DFT results

Formula & Case & Method & Remark & A$_{iso}$(²⁹Si) [MHz] & A$_{dip}$(²⁹Si) (A∥ = A$_{iso}$ + 2A_dip) [MHz] \\
\hline
zircon-type HfSiO$_{4}$ & (Va$_\text{O}$–Va$_\text{Si}$) defect complex, charge -3, spin 1/2, about Cs symmetry, nucleus: Si with 4 O at 1.62 Å, 3.64 Å from the atom with the most spin & HSE06 & the isotropic part lacks core polarization & -20.0 & -0.95 \\